{"formula": "LiInSe2", "sg": "Pna21", "case": "-3% biaxial strain in the (010) plane, other dimensions held", "xc": "HSE06@PBE", "calculated smallest direct gap [eV]": 2.661, "experiment": "unstrained LiInSe2 (Pna21): band gap = 2.86 eV"}
{"formula": "AgReS4", "sg": "I41/amd", "xc": "DFT-PBEsol", "calculated smallest direct gap [eV]": 1.230}